How well do first-principles methods describe K5As4 (C2/m)?

Formation energy: calculated: r2SCAN meta-GGA -0.585 eV/atom; DFT (PBEsol) -0.428 eV/atom; r²SCAN+rVV10 -0.586 eV/atom | lab: -452.7 kJ/mol, or -0.5213 eV/atom (formation enthalpy, 298 K)